{"compound": "K3PS3", "space_group": "P213", "method": "r2SCAN+rVV10 shifted to the HSE06 gap", "onset of direct absorption at 10 per μm [eV]": 3.68, "direct absorption at 589 nm [per μm]": 0.00, "efficiency of an ideal solar cell 0.5 μm thick by direct absorption [%]": 0.6}